Crystal; Space group; System; Method; Result
H1 La1 S1; P4/nmm; -; DFT-r2SCAN; atomic volume 18.2 Å³/atom
Al1 In2 N5 Sc2; Imm2; (0 1 0) facet, thickness t = 6.8 Å; DFT-PBE; electron affinity χ 2.92 eV
Nb1 P2 V1; Imm2; (0 1 0) facet, thickness t = 8.2 Å; DFT-PBE; work function 4.70 eV
C2 Hf1 Ta1; R-3m; (11-20) facet, thickness t = 7.9 Å; DFT-PBE; work function 3.68 eV
Cs1 Rb1 Se1; P4/nmm; (1 0 0) facet, thickness t = 8.6 Å; DFT-PBEsol; γ_surf 0.22 J/m2
MgCdS2; P3m1; (11-20) surface, 8.1 Å film; r²SCAN+D4; VBM depth below vacuum 6.60 eV
Al2 Cu1 Mg1; Cmcm; (0 0 1) facet, thickness t = 3.5 Å; BLYP; work function 3.43 eV
Be4 Ga1 Re1; F-43m; C_i^0, 24-atom simulation cell; DFT-PBEsol; maximum change in position of a host atom 0.451 Å